According to MACE-MPA-0 (machine-learned potential), ordered K0.5Li0.5TaO3 (Pmm2) has a lowest optical phonon at the zone centre (negative if imaginary) of 71.63 cm⁻¹. At the GFN1-xTB (tight binding) level, SnSi2Ge3 (Cc) shows an elastic Debye temperature of 317.0 K.